Simulation summary

When WPtCu (P4/nmm) is calculated with SCAN+rVV10, the density of states within about 0.2 eV of the Fermi energy is 0.434 states/eV per atom.